First-principles data

HfGeSiN4 [Cm, no. 8] by DFT (PBEsol) → calculated E_gap 0.36 eV
AuI [P42/ncm], +3% biaxial strain in the (001) plane by PBE+D3(BJ) (remark: without LO-TO splitting) → highest Γ-point phonon frequency 200 1/cm
Ga5InN6 [Cm, no. 8], +3% uniaxial deformation along [100] by PBE0@PBE → calculated minimum direct band gap 2.901 eV
BiMg3 [Pm-3m, no. 221] by PET-OMat-S (machine-learned potential) → bulk elastic modulus 36 GPa
HfSTe, free-standing 2D crystal, in-plane strain: +1%, biaxial by DFT-LDA → mean density of states in a window of roughly ±0.2 eV centred on EF 0.237 states/eV per atom, energy relative to the unstrained structure 0.737 meV per atom, mean in-plane stress (σxx + σyy)/2 (negative in compression) 0.618 N/m
zirconium nitride [P63/mmc, no. 194] by revPBE → ΔHf -1.66 eV/atom; vs experiment: ZrN (fcc metal lattice, Fm-3m): formation enthalpy -365.3 kJ/mol (298 K)
NiCoGeSi [P21, no. 4], -2% biaxial strain parallel to (001) by revPBE → calculated E_gap 0.00 eV
AgCoO2 [R-3m], on the lattice of NaCoO2 by DFT (PBEsol) → Voigt–Reuss–Hill shear modulus 28.27 GPa, polycrystalline Young's modulus (Hill) 82.12 GPa, elastic stiffness constant C11 385.1 GPa, elastic stiffness constant C12 208.8 GPa, elastic stiffness constant C13 269.1 GPa
Ni2GeSi [Pmm2], +2% biaxial strain in the (001) plane by DFT (PBEsol) → cell volume per atom 12.4 Å³/atom
lithium zinc antimonide [P4/nmm, no. 129], +1% biaxial strain parallel to (100) by DFT (r2SCAN) (remark: doubtful) → mean density of states in a window of roughly ±0.2 eV centred on EF 0.045 states/eV per atom
TlYBr4 [Cmmm, no. 65], +0.75% uniaxial deformation along [001] by DFT-LDA → cell volume per atom 35.3 Å³/atom
GaSc3O6 [R3], +1% biaxial strain in the (0001) plane by hybrid DFT (HSE06) → calculated minimum direct band gap 6.147 eV